Calculated properties

* AlCl/Rh(211), slab area 1.07 × 10⁻¹⁴ cm² per cell: optB88-vdW//rev-vdW-DF2 (remark: not checked against measurements) average chemisorption or physisorption energy per adsorbate at 0.9 per nm², negative if bound -3.96 eV, average chemisorption or physisorption energy per adsorbate at 2.8 per nm², negative if bound -3.94 eV, average chemisorption or physisorption energy per adsorbate at 4.7 per nm², negative if bound -3.82 eV, average chemisorption or physisorption energy per adsorbate at 7.5 per nm², negative if bound -3.74 eV, average chemisorption or physisorption energy per adsorbate at 9.4 per nm², negative if bound -3.64 eV, average chemisorption or physisorption energy per adsorbate at 11.2 per nm², negative if bound -3.37 eV
* NH3/Ir(111), slab area 1.03 × 10⁻¹⁴ cm² per cell: optB88-vdW//rev-vdW-DF2 average chemisorption or physisorption energy per adsorbate at 7.8 per nm², negative if bound -0.57 eV
* an adlayer of PhEt on Mo(110), 1.75 nm² cell, PhEt: ethylbenzene: r2SCAN+rVV10//rev-vdW-DF2 (remark: not checked against measurements; a forced packing, past saturation) average chemisorption or physisorption energy per adsorbate at 2.9 per nm², negative if bound -2.16 eV
* an adlayer of dmbd on Ru(10-11), 0.93 nm² cell, dmbd: 2,3-dimethylbutadiene: RPBE//rev-vdW-DF2 (remark: not checked against measurements) average chemisorption or physisorption energy per adsorbate at 1.1 per nm², negative if bound -1.04 eV, average chemisorption or physisorption energy per adsorbate at 2.2 per nm², negative if bound -0.69 eV, average chemisorption or physisorption energy per adsorbate at 3.2 per nm², negative if bound 0.12 eV
* CH3 adlayer on the Mo/Si-terminated (110) surface of tetragonal MoSi2, slab area 1.25 × 10⁻¹⁴ cm² per cell: rev-vdW-DF2 (remark: not checked against measurements; lies above a mixture of thinner and denser layers in rev-vdW-DF2) average chemisorption or physisorption energy per adsorbate at 3.2 per nm², negative if bound -2.01 eV
* CO adlayer on the Al-terminated RuAl (100) facet, slab area 1.07 × 10⁻¹⁴ cm² per cell: r2SCAN+rVV10//rev-vdW-DF2 (remark: not checked against measurements; lies above a mixture of thinner and denser layers in rev-vdW-DF2) average chemisorption or physisorption energy per adsorbate at 1.9 per nm², negative if bound -0.70 eV
* PF3/IrAl(110), Al/Ir-terminated surface, slab area 1.02 × 10⁻¹⁴ cm² per cell: optB88-vdW//rev-vdW-DF2 (remark: not checked against measurements) average chemisorption or physisorption energy per adsorbate at 1.0 per nm², negative if bound -1.92 eV, average chemisorption or physisorption energy per adsorbate at 2.0 per nm², negative if bound -1.95 eV, average chemisorption or physisorption energy per adsorbate at 2.9 per nm², negative if bound -1.91 eV, average chemisorption or physisorption energy per adsorbate at 3.9 per nm², negative if bound -1.90 eV, average chemisorption or physisorption energy per adsorbate at 4.9 per nm², negative if bound -1.67 eV, average chemisorption or physisorption energy per adsorbate at 5.9 per nm², negative if bound -1.39 eV
* an adlayer of iPr-dad on Ni-terminated δ-Ni2Si(100) (axes b < a < c), 1.57 nm² cell, iPr-dad: 1,4-diisopropyl-1,4-diazabutadiene: r2SCAN+rVV10//rev-vdW-DF2 (remark: not checked against measurements) average chemisorption or physisorption energy per adsorbate at 0.6 per nm², negative if bound -3.12 eV, average chemisorption or physisorption energy per adsorbate at 1.3 per nm², negative if bound -3.07 eV, average chemisorption or physisorption energy per adsorbate at 2.5 per nm², negative if bound -1.73 eV
* layer of adsorbed NH3 on silicon-terminated TiSi2 (111) with the C54 structure (Strukturbericht), slab area 1.36 × 10⁻¹⁴ cm² per cell: r2SCAN+rVV10//rev-vdW-DF2 (remark: not checked against measurements) average chemisorption or physisorption energy per adsorbate at 0.7 per nm², negative if bound -0.77 eV, average chemisorption or physisorption energy per adsorbate at 2.9 per nm², negative if bound -0.57 eV, average chemisorption or physisorption energy per adsorbate at 4.4 per nm², negative if bound -0.46 eV
* CH3 adlayer on the Si-terminated CoSi2 (111) facet, slab area 1.12 × 10⁻¹⁴ cm² per cell: optB88-vdW//rev-vdW-DF2 (remark: not checked against measurements; the surface itself rearranges; at best metastable in rev-vdW-DF2; a forced packing, past saturation) average chemisorption or physisorption energy per adsorbate at 13.5 per nm², negative if bound -1.13 eV
* NH3/CoAl(110), Al/Co-terminated surface, slab area 0.91 × 10⁻¹⁴ cm² per cell: optB88-vdW//rev-vdW-DF2 (remark: not checked against measurements; a forced packing, past saturation) average chemisorption or physisorption energy per adsorbate at 7.7 per nm², negative if bound -0.39 eV, average chemisorption or physisorption energy per adsorbate at 8.8 per nm², negative if bound -0.29 eV
* AlCl(ads) on θ-phase CuAl2(001), Al termination, slab area 1.46 × 10⁻¹⁴ cm² per cell: r2SCAN+rVV10//rev-vdW-DF2 (remark: not checked against measurements) average chemisorption or physisorption energy per adsorbate at 0.7 per nm², negative if bound -2.00 eV, average chemisorption or physisorption energy per adsorbate at 2.7 per nm², negative if bound -2.35 eV, average chemisorption or physisorption energy per adsorbate at 4.1 per nm², negative if bound -2.34 eV, average chemisorption or physisorption energy per adsorbate at 8.2 per nm², negative if bound -2.36 eV, average chemisorption or physisorption energy per adsorbate at 8.9 per nm², negative if bound -2.26 eV, average chemisorption or physisorption energy per adsorbate at 9.6 per nm², negative if bound -2.19 eV